DFT results

* Al4TeSe2S (Pm): r2SCAN+D3(BJ) avg. distance from Al to its 4 NNs 2.493 Å
* MgAl2F8 (C2/m, #12): rVV10 avg. distance from Al to its 4 NNs 1.699 Å
* ordered In0.5Al0.5Se (Cm, #8): HSE06 avg. distance from Al to its 4 NNs 2.400 Å
* ordered Al0.25In0.75O (Amm2, #38): HSE06 avg. distance from Al to its 4 NNs 1.889 Å
* ordered Ba2Al0.5Ga0.5Te4 (Pm, #6): r2SCAN avg. distance from Al to its 4 NNs 2.622 Å, avg. distance from Ga to its 4 NNs 2.632 Å
* ordered In0.25Al0.25Ga0.5As0.25Sb0.75 (Pm, #6): r2SCAN avg. distance from Al to its 4 NNs 2.644 Å, avg. distance from Ga to its 4 NNs 2.629 Å
* ordered Al0.5Ga0.5N (Cmmm, #65): HSE06 avg. distance from Al to its 4 NNs 1.889 Å
* Cu2Al2STe3 (C2): r2SCAN avg. distance from Al to its 4 NNs 2.547 Å
* ordered In0.5Al0.5S0.5Se0.5 (Pm, #6): HSE06+D3 avg. distance from Al to its 4 NNs 2.450 Å
* ordered Al0.5Ga0.5P0.5As0.25Sb0.25 (Pmm2, #25): HSE06 avg. distance from Al to its 4 NNs 2.466 Å
* BaMgAl2Ga (F222, #22): r2SCAN avg. distance from Al to its 4 NNs 2.763 Å
* AlGaAsSb (Cc): HSE06 avg. distance from Al to its 4 NNs 2.566 Å, avg. distance from Ga to its 4 NNs 2.563 Å